Simulation summary

## non-crystalline HfO2 with 6.7 surface OH groups per square nanometer, reaction O-H* + HfCp(OMe)3 → O-Hf(C5H5)(OMe)2* + MeOH (HfCp(OMe)3 = (cyclopentadienyl)trimethoxohafnium) at a full inhibitor layer of aniline (bound by aniline + OH* → C6H6N* + H2O; 4.2 per nm²), less one molecule per cell,, in-plane cell area 1.19 nm²
optB88-vdW//r2SCAN+rVV10 results
remark: not checked against measurements; one patch of a glass that a learned potential made
reaction energy (from the separated reactants to the adsorbed products): -1.39 eV
reaction energy (from the separated reactants to the separated products): -0.81 eV

## SiO2(101) (α-cristobalite, 4.9 single SiOH/nm²), reaction O-H* + Ru(PhEt)(Et-chd) → O-Ru(PhEt)(Et-chd·H)* (Ru(PhEt)(Et-chd) = (1-ethyl-1,4-cyclohexadiene)(ethylbenzene)ruthenium), in-plane cell area 1.63 nm²
r2SCAN+rVV10 results
remark: not checked against measurements
reaction energy (from the separated reactants to the adsorbed products): -0.63 eV

## bare TiN(100), reaction C4H7O2* → C3H7* + CO2 at a full inhibitor layer of butanoic acid (bound by nPrCOOH → C4H7O2* + ½ H2; 5.6 per nm²), 1.78 nm² cell
r2SCAN+rVV10 results
remark: this method missed its lab check on layers' densities and losses
reaction energy (to the adsorbed products): 2.45 eV
reaction energy (to the separated products): 2.90 eV
desorption energy of the gaseous product: 0.45 eV

## bare W(110), reaction C4H9S* + H2 → BuSH + H* at a full inhibitor layer of butanethiol (bound by BuSH → C4H9S* + ½ H2; 6.1 per nm²), 1.48 nm² cell
optB88-vdW//r2SCAN+rVV10 results
remark: r2SCAN+rVV10 missed its lab check on layers' densities and losses
reaction energy (from the separated reactants to the adsorbed products): 0.73 eV
reaction energy (from the separated reactants to the separated products): 2.34 eV
desorption energy of the gaseous product: 1.61 eV